First-principles data

When BaSbAs (P21/m, No. 11) (uniaxially strained by -0.5% along [001]) is calculated with DFT (PBEsol) (remark: doubtful), the average DOS within approximately ±0.2 eV of the Fermi level is 0.321 states/eV per atom.
We ran DFT (PBEsol) on V8Ag (I4/mmm, No. 139) and found that its average DOS within approximately ±0.2 eV of the Fermi level is 1.083 states/eV per atom.
We ran DFT (PBEsol) on PtCo4 (I4/m, No. 87) and found that its average DOS within approximately ±0.2 eV of the Fermi level is 1.099 states/eV per atom, its spin polarization near the Fermi level is -68.57 %, its largest local spin magnetic moment μ_spin is 1.664 Bohr magnetons, its MCA energy (positive for easy-axis anisotropy) is 0.099 meV per atom, its K_MCA (> 0 for an easy axis) is 1.384 MJ/m³ and its m_L (most magnetic element) is 0.067 Bohr magnetons.
When NbSiC2 (R3m, No. 160) is calculated with r²SCAN+rVV10, the average DOS within approximately ±0.2 eV of the Fermi level is 0.494 states/eV per atom and the Fermi velocity averaged over the Fermi surface is 3.245 10⁵ m/s.
We ran HSE06 hybrid DFT on GeCSn6 (Cmm2, No. 35) (remark: doubtful) and found that its average DOS within approximately ±0.2 eV of the Fermi level is 0.187 states/eV per atom.
We ran MS2 on IrPd3 (Pm-3m) (remark: doubtful) and found that its average DOS within approximately ±0.2 eV of the Fermi level is 1.229 states/eV per atom and its Fermi velocity averaged over the Fermi surface is 3.436 10⁵ m/s.
We ran HSEsol on Pt4Cd3Al (I4/mmm, No. 139) and found that its average DOS within approximately ±0.2 eV of the Fermi level is 0.194 states/eV per atom, its arithmetic mean of the Voigt and Reuss shear moduli is 64.88 GPa, its E_VRH is 173.9 GPa, its elastic tensor component C11 is 238.9 GPa, its elastic tensor component C12 is 145.9 GPa and its elastic tensor component C13 is 153.8 GPa.
We ran DFT (PBEsol) on fluorite-type FeSi2 ((111) plane strained biaxially by +0.5%) and found that its average DOS within approximately ±0.2 eV of the Fermi level is 0.875 states/eV per atom, its Fermi velocity averaged over the Fermi surface is 4.051 10⁵ m/s, its elastic strain energy is 0.379 meV per atom and its avg. in-plane stress (+ = tension) is 1.007 GPa.
We ran HSE06 hybrid DFT on Sc2FeAlC (P4/mmm, No. 123) (under 3 GPa) and found that its average DOS within approximately ±0.2 eV of the Fermi level is 0.325 states/eV per atom.
We ran r2SCAN meta-GGA on Ba3LaCu4 (P4/mmm, No. 123) (cell parameters taken from Ba3LaAu4) and found that its average DOS within approximately ±0.2 eV of the Fermi level is 0.934 states/eV per atom.
When NbSSe (R3m, No. 160) is calculated with optB88-vdW, the average DOS within approximately ±0.2 eV of the Fermi level is 0.997 states/eV per atom.
We ran DFT (PBEsol) on an atomically thin sheet of MoTe2 (isotropic in-plane strain of +3.2%) and found that its average DOS within approximately ±0.2 eV of the Fermi level is 0.267 states/eV per atom, its elastic strain energy is 26.29 meV per atom and its mean normal membrane stress (tension positive) is 3.477 N/m.
When Cr2Ni2AgAu3 (Fmmm, No. 69) is calculated with r²SCAN+rVV10, the average DOS within approximately ±0.2 eV of the Fermi level is 0.668 states/eV per atom, the spin polarization near the Fermi level is 55.12 % and the largest local spin magnetic moment μ_spin is 3.704 Bohr magnetons.
We ran r2SCAN meta-GGA on V7Cu (I4/mmm) and found that its average DOS within approximately ±0.2 eV of the Fermi level is 1.156 states/eV per atom.
When Co3Ni (Pm-3m, No. 221) (under 8 GPa) is calculated with DFT (PBEsol), the average DOS within approximately ±0.2 eV of the Fermi level is 1.056 states/eV per atom, the Fermi velocity averaged over the Fermi surface is 2.953 10⁵ m/s, the spin polarization near the Fermi level is -71.45 %, the largest local spin magnetic moment μ_spin is 1.622 Bohr magnetons and the enthalpy difference with respect to the P-6m2 structure is 9.63 meV per atom.
We ran DFT (PBEsol) on PdPtTi2 (Pm, No. 6) (cell parameters taken from NiPdTi2) and found that its average DOS within approximately ±0.2 eV of the Fermi level is 0.939 states/eV per atom and its Fermi velocity averaged over the Fermi surface is 3.156 10⁵ m/s.
When MgYCu2 (P63/mmc) (at 5 GPa) is calculated with r2SCAN meta-GGA, the average DOS within approximately ±0.2 eV of the Fermi level is 0.687 states/eV per atom.
In the lab, Mn3Ge (P63/mmc) shows an ordered moment of 2.4 μB (D0_19, for Mn, 77 K, composition Mn3.4Ge). We ran r²SCAN+SOC on Mn3Ge (P63/mmc) and found that its average DOS within approximately ±0.2 eV of the Fermi level is 0.787 states/eV per atom, its largest local spin magnetic moment μ_spin is 1.894 Bohr magnetons and its magnitude of the largest atomic orbital magnetic moment is 0.016 Bohr magnetons.
We ran MS-PBEl on CoPd5 (R32) (at 6 GPa) and found that its average DOS within approximately ±0.2 eV of the Fermi level is 1.208 states/eV per atom, its spin polarization near the Fermi level is -71.74 % and its largest local spin magnetic moment μ_spin is 2.318 Bohr magnetons.
We ran DFT (PBEsol) on MnFe5Cd4 (P4/mmm, No. 123) (cell parameters taken from MnFe5Ga4) and found that its average DOS within approximately ±0.2 eV of the Fermi level is 0.878 states/eV per atom, its spin polarization near the Fermi level is -20.23 %, its largest local spin magnetic moment μ_spin is 1.993 Bohr magnetons, its MCA energy (positive for easy-axis anisotropy) is 0.027 meV per atom, its K_MCA (> 0 for an easy axis) is 0.382 MJ/m³ and its m_L (most magnetic element) is 0.055 Bohr magnetons.
We ran AM05 on La4O3 (I4/mmm) (+1% biaxial strain in the (001) plane) and found that its average DOS within approximately ±0.2 eV of the Fermi level is 0.725 states/eV per atom.
When Cr3Zn (Cmmm, No. 65) is calculated with MS-PBEl, the average DOS within approximately ±0.2 eV of the Fermi level is 0.577 states/eV per atom and the Fermi velocity averaged over the Fermi surface is 3.802 10⁵ m/s.
When TiRuNi2Si5 (P3m1) is calculated with DFT-LDA, the average DOS within approximately ±0.2 eV of the Fermi level is 0.307 states/eV per atom.
We ran WC on rock-salt InP (Fm-3m) (+1.6% uniaxial strain along [110]) and found that its average DOS within approximately ±0.2 eV of the Fermi level is 0.552 states/eV per atom and its Fermi velocity averaged over the Fermi surface is 7.273 10⁵ m/s.
We ran HSE06 hybrid DFT on IrAl2 (Fm-3m, No. 225) (uniaxially strained by +1% along [111]) and found that its average DOS within approximately ±0.2 eV of the Fermi level is 0.356 states/eV per atom and its Fermi velocity averaged over the Fermi surface is 10.12 10⁵ m/s.
When Nb2FeCo2 (Immm, No. 71) is calculated with DFT (PBEsol), the average DOS within approximately ±0.2 eV of the Fermi level is 1.067 states/eV per atom, the spin polarization near the Fermi level is -1.60 % and the largest local spin magnetic moment μ_spin is 1.714 Bohr magnetons.
We ran r²SCAN-L on PdAuIn (I4mm) (-2.25% uniaxial strain along [001], other dimensions held) and found that its average DOS within approximately ±0.2 eV of the Fermi level is 0.356 states/eV per atom, its Fermi velocity averaged over the Fermi surface is 10.51 10⁵ m/s, its elastic strain energy is 5.683 meV per atom and its uniaxial normal stress (compression negative) is -4.190 GPa.
We ran DFT (PBEsol) on hcp Al (P63/mmc) and found that its average DOS within approximately ±0.2 eV of the Fermi level is 0.424 states/eV per atom and its Fermi velocity averaged over the Fermi surface is 14.62 10⁵ m/s.
When YRh2P2 (P4/nmm, No. 129) is calculated with rSCAN, the average DOS within approximately ±0.2 eV of the Fermi level is 0.479 states/eV per atom.
When CoInSn (F-43m) is calculated with HSE06 hybrid DFT, the average DOS within approximately ±0.2 eV of the Fermi level is 0.459 states/eV per atom and the Fermi velocity averaged over the Fermi surface is 9.155 10⁵ m/s.
When Ba2RuCdN (P4/mmm, No. 123) is calculated with r²SCAN+SOC, the average DOS within approximately ±0.2 eV of the Fermi level is 0.519 states/eV per atom.
We ran r2SCAN meta-GGA on TiRhCo2 (P4/mmm, No. 123) (remark: doubtful: a missing or small moment may come from starting with too little spin, or none) and found that its average DOS within approximately ±0.2 eV of the Fermi level is 1.051 states/eV per atom, its Fermi velocity averaged over the Fermi surface is 2.984 10⁵ m/s, its arithmetic mean of the Voigt and Reuss shear moduli is 123.8 GPa, its E_VRH is 316.8 GPa, its elastic tensor component C11 is 347.5 GPa and its elastic tensor component C12 is 198.1 GPa.